DFT results

r2SCAN gives polar orthorhombic (Pca21) HfO2 with Mg on 3.12% of the cation sites and compensating vacancies on 1.56% of the O sites ((111) film at +3% biaxial strain, one quasi-random Hf31MgO63 cell, single domain, axis 1 the long one and 3 along the polarization as counted from fluorite) (remark: not checked against measurements; functionals disagree widely) a piezoelectric stress constant e33 of -2.18 C/m2.

transition-state theory on r2SCAN+rVV10 gives the reaction O-H* + HfCp(NMe2)3 → O-Hf(C5H5)(NMe2)2* + HNMe2 (HfCp(NMe2)3 = (cyclopentadienyl)tris(dimethylamido)hafnium) at a full inhibitor layer of methanesulfonic acid (bound by MeSO3H + OH* → CH3SO3* + H2O; 3.4 per nm²), less one molecule per cell, on a-SiO2 with an OH site density of 4.1 sites/nm² (A = 1.45 nm², P = 10 Pa) (remark: not checked against measurements; an unconfirmed saddle; one patch of a glass that a learned potential made; the slab has a lower form; with estimated vibrations) an Arrhenius activation energy of the surface reaction starting from the adsorbed state at 250 °C of 0.52 eV, a log₁₀ of the Arrhenius prefactor for the surface reaction starting from the adsorbed state, in s⁻¹, at 250 °C of 9.3, a log10 of the surface reaction rate constant relative to the adsorbed state, k in s⁻¹, T = 250 °C of 4.3 and a log10 of the reactive uptake coefficient at 250 °C of -8.6.

LDA gives 12.5 cat.% Mo-doped tetragonal ZrO2 (P42/nmc) with compensating vacancies on 6.25% of cation sites (stress-free, Zr26Mo4O64 SQS supercell, one configuration) (remark: not checked against measurements; the tetragonal cell is distorted, and is tetragonal only on average) a one third of the trace of the optical dielectric tensor of 5.75.

r2SCAN-D4//ωB97X-D3(BJ) gives ion-pair production in the gas phase (e + IrO2Br → IrO2⁺ + Br⁻ + e) (remark: not checked against measurements) a 0 K thermochemical threshold energy of 10.40 eV.

dielectric-dependent range-separated hybrid r2SCAN gives a vacancy of S beside a vacancy of S in the same plane in free-standing monolayer SnS (puckered) (remark: an unsure charge correction; such values missed their lab check) a transition level ε(2−/−) measured from the VBM of 2.17 eV, a transition level ε(2−/−) measured down from the CBM of 0.91 eV and a defect level ε(-1/-2) with respect to the vacuum level of -3.50 eV.

r2SCAN with semicore states predicts that a Ga atom (bonded to 4 O at 1.80 to 1.86 Å) in amorphous Ga-Zn oxide (Ga:Zn = 1:5) (defect-free, quenched sample 1) (remark: such values missed their lab check; a learned potential made the glass) has a ⁷¹Ga NMR quadrupolar coupling parameter C_Q of 19.2 MHz.

optB88-vdW//rev-vdW-DF2 gives BCl3 adsorbed on Mo(321) (remark: the same calculation in rev-vdW-DF2 missed its lab check; some starts fell apart, so it may be short-lived) an adsorption energy, with more negative values meaning stronger binding of -2.32 eV and an energy of formation from HCl(g), BH3(g) and H2(g) of -4.75 eV.

LDA gives polar orthorhombic (Pca21) Hf0.5Zr0.5O2 with Ge on 6.25% of the cation sites and Ti on 6.25% of the cation sites (stress-free, one quasi-random Hf14Zr14Ge2Ti2O64 cell, single domain, axis 1 the long one and 3 along the polarization as counted from fluorite) (remark: not checked against measurements; functionals disagree widely) a piezoelectric stress constant e33 of -2.15 C/m2.

rev-vdW-DF2 gives the reaction WO(CH3)Cl3* → WOCl3* + CH3* on W(110) (remark: this method missed its lab check; no saddle, as the path falls straight to the products; further bonds break past the saddle) an energy of the highest point on the proposed path relative to the adsorbed reactant of 0.17 eV.

transition-state theory on ωB97M(2)//ωB97M-V gives the gas-phase reaction SnCl2 + H2O → SnCl(OH) + HCl (remark: not checked against measurements; the saddle lies below the separated products; the barrier from the reactants' complex may be much higher) a log10 k_eff (s⁻¹) per molecule at 100 Pa co-reactant pressure and 200 °C of 0.0, a log10 k_eff (s⁻¹) per molecule at 100 Pa co-reactant pressure and 300 °C of 0.5 and a log10 k_eff (s⁻¹) per molecule at 100 Pa co-reactant pressure and 400 °C of 0.8.

PBE0-D3(BJ)//ωB97X-D3(BJ) gives the gas-phase dissociative electron attachment e⁻ + HfCp2H2 → HfCpH2 + Cp⁻ (remark: not checked against measurements) a 0 K thermochemical threshold energy of 3.08 eV.

CCSD(T)//ωB97X-D3(BJ) predicts that the gas-phase dissociative ionization e⁻ + ScMe → Sc⁺ + CH3 + 2 e⁻ (remark: not checked against measurements) has a 0 K thermochemical threshold energy of 8.91 eV.